Calculated properties

r2SCAN+rVV10 predicts that antipolar Pbca-Hf0.5Zr0.5O2 with 3.12% of the host cations replaced by beryllium and 1.56% of the oxygen sites left vacant to compensate (clamped to the polar phase's (001) plane at -2% biaxial strain, in its own lowest orientation, one quasi-random Zr16Hf15BeO63 cell) has an effective coordination number of beryllium of 3.0, an average first-shell bond length of Be of 1.573 Å, an effective coordination number of hafnium of 6.7, an average first-shell bond length of Hf of 2.128 Å, an effective coordination number of zirconium of 6.7 and an average first-shell bond length of Zr of 2.146 Å.